formula & space group & case & method & remark & result \\
\hline
SnPt2Rh & P4/mmm, tetragonal & - & PET-OMat-S (machine-learned potential) & - & volume 16.3 Å³ per atom \\
Na3Li3TePo2 & Imm2 & - & PBEsol & - & formation energy -0.81 eV per atom \\
AlPd2Y & P6_3/mmc, hexagonal & external pressure of 9 GPa & PBEsol & - & lowest optical phonon at the zone centre (negative if imaginary) 84.65 cm⁻¹ \\
Al4CuIr & P4/mcc, tetragonal & - & PBEsol & - & lowest optical phonon at the zone centre (negative if imaginary) 67.31 cm⁻¹ \\
MgSrS2O8 & R-3, rhombohedral & - & PBEsol & without LO-TO splitting & highest zone-center phonon 1152 cm⁻¹ \\
Tl2VF4 & I4/mmm, tetragonal & (001) plane strained biaxially by +2.4%, remaining dimensions unchanged & r2SCAN & - & magnetic moment 0.43 μB per atom \\
Ga2In2SSe3 & Pm, monoclinic & (001) biaxial strain, ε = -2% & r2SCAN+D3(BJ) & - & energy relative to the unstrained cell 7.012 meV/atom; mean in-plane stress, positive in tension -2.214 GPa \\
La4As & Pm-3m, cubic & - & PBEsol & - & Poisson's ratio (Hill average) 0.350; longitudinal speed of sound in a polycrystal 3.312 km/s; transverse speed of sound in a polycrystal 1.592 km/s; elastic Debye temperature 158.6 K \\
In4P3Sb & R3m & - & r2SCAN & - & lowest optical phonon at the zone centre (negative if imaginary) 33.43 cm⁻¹ \\
SnAg5 & R32, rhombohedral & - & PBEsol & - & volume 17.6 Å³ per atom \\
Ga3PSb2 & Imm2, orthorhombic & at the lattice parameters of In3PSb2 & r2SCAN & - & mean distance to the nearest neighbour 2.635 Å; mean distance from the Ga site to its 4 nearest neighbours 2.747 Å \\
TiGa2In2N5 & R3m, rhombohedral & at the lattice parameters of In2Ga2AlN5 & HSE06 & - & density of states within about 0.2 eV of the Fermi level 0.075 states/eV per atom; spin polarisation near the Fermi level 15.15 %; largest spin moment on one atom 0.457 μB \\